First-principles data

r²SCAN gives Cm3AsS5Cl2 (space group #9) a volume per atom of 23.4 Å³/atom.